With HSE06, we obtain for Ge on Si's site next to interstitial Co in diamond cubic Si (Fd-3m) (charge +1, spin 1, about C2v symmetry, nucleus: Si with 3 Si at 2.35 Å and 1 Ge at 2.39 Å, 4.58 Å from the atom with the most spin, mean of 2 alike) (remark: the isotropic part lacks core polarization) an A$_{iso}$(²⁹Si) of -3.55 MHz and a ²⁹Si anisotropic HFCC A$_{aniso}$ (A∥ = A$_{iso}$ + 2A_aniso) of -0.52 MHz.